According to r2SCAN+rVV10, a vacuum-separated ZrO2 (-111) slab containing 6 cation layers and constructed from the monoclinic structure (space group P21/c) (2×1 lateral cell (89 Å²), no adsorbates, 1 substitutional Si at Zr sites, dopants in cation layer 1 from the surface) (remark: not checked against measurements) has a solution energy (taking up α-cristobalite and giving off monoclinic ZrO2) of 0.861 eV per Si and a change on doping in the vacuum-level step (face near the dopants minus far face) of 0.39 eV.